Simulation summary

With DFT-LDA, we obtain for a neutral magnesium vacancy (V_Mg) in rhombohedral ZnMgO2 (R-3m, No. 166) (supercell size: 28 atoms, reference: pure elements) a formation energy of 7.52 eV. Calculations on the (110) surface of Cd2V2O7 (C2/m) (16.6 Å film) with r2SCAN meta-GGA yield an electron affinity of 4.47 eV. With PET-OMAD-S (machine-learned potential), we obtain for monoclinic TaTiGe2Si2 (C2, No. 5) a bulk modulus of 149 GPa. Calculations on the (11-20) surface of Mg2SSe (R-3m) (9.4 Å film) with DFT (PBEsol) yield a surface energy of 0.93 J/m².